DFT results

the gas-phase ion-pair formation e⁻ + GaMeF2 → GaF2⁻ + CH3⁺ + e⁻ by PBE0-D3(BJ)//ωB97X-D3(BJ) (remark: not checked against measurements) -> thermodynamic energy threshold E_thr at 0 K 10.43 eV
electron-induced gas-phase heterolysis of CH2(SiH3)2 to CH2SiH3⁺ and SiH3⁻ with rearrangement of the cation, parent molecule: 1,3-disilapropane by PBE0-D3(BJ)//ωB97X-D3(BJ) (remark: not checked against measurements) -> thermodynamic energy threshold E_thr at 0 K 9.26 eV
gas-phase electron-impact dissociative ionization GeCl2Br + e⁻ → Br⁺ + GeCl2 + 2e⁻ by CCSD(T)//ωB97X-D3(BJ) (remark: not checked against measurements) -> thermodynamic energy threshold E_thr at 0 K 12.99 eV
gas-phase dissociative electron attachment e⁻ + Mo(NtBu)2Me2 → Mo(NtBu)Me2⁻ + NtBu by ωB97M-V//ωB97X-D3(BJ) (remark: not checked against measurements; a ground state's spin is unsure) -> thermodynamic energy threshold E_thr at 0 K 4.12 eV
the gas-phase dissociative ionization e⁻ + Si(OMe)(OEt) → Si(OMe)⁺ + OEt + 2 e⁻ by CCSD(T)//ωB97X-D3(BJ) (remark: not checked against measurements; a structure keeps a stray imaginary mode) -> thermodynamic energy threshold E_thr at 0 K 11.02 eV
gas-phase electron-impact dissociative ionization CHFClI + e⁻ → F⁺ + CHClI + 2e⁻ by CCSD(T)//ωB97X-D3(BJ) -> thermodynamic energy threshold E_thr at 0 K 21.83 eV
gas-phase dissociative ionization e⁻ + ReO3(OMe) → ReO3 + OCH3⁺ (rearranged) + 2 e⁻ by ωB97M-V//ωB97X-D3(BJ) (remark: not checked against measurements) -> thermodynamic energy threshold E_thr at 0 K 11.24 eV
electron-attachment-induced cleavage of vapor-phase HfHCl into neutral HfCl and the atomic hydrogen anion by B2GP-PLYP-D3(BJ)//ωB97X-D3(BJ) (remark: not checked against measurements; spin-contaminated) -> thermodynamic energy threshold E_thr at 0 K 2.27 eV